First-principles data

When As on O's site in wurtzite ZnO (P63mc) (net spin 0 μB at charge +5 and 1 μB at charge +4, in a metastable form at charge +5) is calculated with DD-r2SCAN (remark: it has rearranged away from the named sites; one charge is never the lowest (negative U); the same atoms are lower as another defect; an unsure charge correction; one vibration describes it poorly; from an extrapolated curve; such barriers missed their lab check, and real ones can be far lower), the classical electron-capture energy barrier from the crossing of the configuration-coordinate curves, initial charge +5 is 0.00 eV, the activation barrier for capture of an electron at charge +5, Marcus model is 0.01 eV and the nonradiative hole capture barrier in the Marcus approximation, charge state +4 before capture is 0.06 eV.
When vanadium (V, which isn't a vacancy) on Ge's site in rutile GeO2 (P42/mnm) (net spin 1 μB at charge 0 and 2 μB at charge -1) is calculated with hybrid DFT (HSE06) (remark: such barriers missed their lab check, and real ones can be far lower), the classical electron-capture energy barrier from the crossing of the configuration-coordinate curves, initial charge 0 is 0.01 eV, the activation barrier for capture of an electron at charge 0, Marcus model is 0.01 eV, the classical barrier for hole capture at charge state -1 (configuration-coordinate diagram) is 0.93 eV and the nonradiative hole capture barrier in the Marcus approximation, charge state -1 before capture is 0.90 eV.
When Fe on Si's site in 3C-SiC (F-43m) (net spin 2 μB at charge +2 and 1 μB at charge +1) is calculated with DFT (r2SCAN) (remark: the spin is unsure; one charge would lose its carrier to a band; such barriers missed their lab check, and real ones can be far lower), the classical barrier for hole capture at charge state +1 (configuration-coordinate diagram) is 0.05 eV and the nonradiative hole capture barrier in the Marcus approximation, charge state +1 before capture is 0.05 eV.
When an Au atom occupying a Ti lattice site in rutile titania (P4₂/mnm) (net spin 1 μB at charge 0 and 0 μB at charge -1, in a metastable form at charge 0 and -1) is calculated with HISS (remark: one charge is never the lowest (negative U); depends on the cell's size; a lower state was found; such barriers missed their lab check, and real ones can be far lower), the classical electron-capture energy barrier from the crossing of the configuration-coordinate curves, initial charge 0 is 0.33 eV and the activation barrier for capture of an electron at charge 0, Marcus model is 0.26 eV.